Computed values

orthorhombic SiAs2; G0W0 from r2SCAN, before the exciton; calculated G0W0 band gap without excitonic effects: 1.70 eV
Sr4Zr3O10 in Fmm2, #42; HSE06; calculated minimum direct energy gap: 5.19 eV; calculated band-gap energy (incl. SOC): 4.85 eV
CdInAlO4 in Cmcm, #63, gap: HSE06, wavelength: 589, thickness: 500; r2SCAN with independent particles and HSE06's gap, at long wavelengths; independent-particle refractive index in the long-wavelength limit: 1.89; long-wavelength birefringence in the independent-particle approximation: 0.053
TiTaN in Pmn21, #31; r²SCAN; net spin moment: 0.00 μB per atom
FePd6Au in Fm-3m, #225; r²SCAN; average volume per atom: 15.0 Å3/atom
PtCuAl4 in P4/mmm, #123; r²SCAN; average volume per atom: 16.5 Å3/atom
Ag8Cd15PdAl8O32 in I-4, #82, non-spin-polarized; r²SCAN; crystallographic density D_x: 6.34 g/cm3; E_coh: 4.12 eV atom⁻¹
Hf6C5 (131) in C2/m, #12; r²SCAN (remark: on (131), with the saddle 0.71 eV below the gas); r2SCAN activation energy for H2O dissociation from the gas phase: 0.00 eV
Hf4InN in P2/m, #10, W in dilute solid solution; r²SCAN; solution energy of W relative to its pure element: 0.94 eV; heat of solution of tungsten at its solubility limit: 1.16 eV; relaxation volume of the W solute: -5.4 Å3
Ti3AsN in Cmcm, #63; HSE06; calculated E_gap: 0.00 eV
wurtzstannite Cu2HgGeS4; r2SCANh; formation energy per atom: -0.41 eV atom⁻¹
Ta2VB4 (017) in Immm, #71; PBEsol; γ_surf: 3.40 J m-2
CsK2Cu3As2 in R-3m, #166; r²SCAN; average volume per atom: 26.0 Å3/atom
Ti5N2 in C2/c, #15; r²SCAN; r²SCAN adsorption energy of OH: -2.84 eV; meta-GGA (r2SCAN) adsorption energy for *Cl: -3.12 eV; atomic chlorine adsorption energy minus OH adsorption energy from the r²SCAN meta-GGA: -0.282 eV
Sr5Sn2N6 in C2/c; the study of doping limits (r2SCAN, against HSE06's band edges); Fermi-level limit for hole doping, measured upward from the top of the valence band: 1.68 eV
LaNiSb2 (100) in P4/nmm, #129, non-spin-polarized; r2SCAN+rVV10; γ_surf: 1.03 J m-2
CdBe2S3 in Fdd2, #43; G0W0 from r2SCAN (with r2SCAN's spin-orbit coupling added); calculated G0W0+SOC direct band gap: 4.56 eV; calculated minimum direct gap minus fundamental gap from G0W0 with spin-orbit coupling: 0.00 eV
TiTe5 (010) in Cmcm, #63; r2SCAN+rVV10; γ_surf: 0.15 J m-2
HfTiN in P4/nmm, #129; r²SCAN; crystallographic density D_x: 9.75 g/cm3; energy relative to competing phases: 76 meV per atom; E_coh: 6.62 eV atom⁻¹; DOS(E_F): 0.50 per eV per atom
Ca2NiPtP2 in Pmc21, #26; r²SCAN; shear modulus of elasticity: 53 GPa; Young's modulus E: 135 GPa
CdZnSe2 in P-4m2, #115; HSEsol; average volume per atom: 25.0 Å3/atom
half-Heusler YAuSn in F-43m, #216; r²SCAN; formation energy per atom: -0.96 eV atom⁻¹
Ca4In2N (103) in I41/amd, #141; r²SCAN; work function Φ: 2.94 eV
Hf2TlN in P63/mmc, #194; r²SCAN; crystallographic density D_x: 14.08 g/cm3; energy relative to competing phases: 23 meV per atom; E_coh: 5.90 eV atom⁻¹; DOS(E_F): 0.37 per eV per atom
Y3CBi in Cmmm, (001) surface; r²SCAN; γ_surf: 0.88 J m-2
CaAg2Ga (201) in Pnma, #62; r²SCAN; work function Φ: 3.60 eV
wadsleyite (Mg2SiO4) in Imma, #74, compare: structure; LDA against the same structure relaxed again; LDA energy above the lower-energy polymorph in the trial report: 22 meV per atom
Zr5Si3N (0001) in P63/mcm, #193; r²SCAN; work function Φ: 3.24 eV
Sc2Se3 in Fddd, #70, wavelength: 589; HSE06 with independent particles, at long wavelengths; static refractive index (HSE06, independent-particle approximation): 2.72; zero-frequency IPA birefringence from the HSE06 band structure: 0.015
Sc6GeTe5 in P-62m; r²SCAN; weighted surface energy of the Wulff shape: 0.76 J m-2; relative area of the most exposed facet family in the Wulff construction: 51 %; flatness of the equilibrium crystal shape: 1; elongation of the equilibrium crystal habit: 1.38; Wadell sphericity of the Wulff polyhedron: 0.93; E_form (5 nm NP): -1.154 eV atom⁻¹
BaSr3O4 in Pm-3m; a calculation of effective masses (r2SCAN on HSE06's structure, without spin-orbit coupling); electron DOS mass: 1.20 m_0; density of states effective mass of holes m_dh: 5.80 m_0; average effective mass of holes: 0.93 m_0; smallest vertical gap to the next band up among states near the conduction band edge: 0.00 eV; smallest principal value of the conduction-band effective mass tensor: 0.52 m_0; maximum directional electron effective mass: 0.52 m_0
ZnSe2 in P-421m, #113; an optimally tuned hybrid (PBE-based); tuned short-range exact-exchange admixture: 32.8 %; ⟨r²⟩ − ⟨r⟩² of the Wannier function used for tuning: 2.63 Å²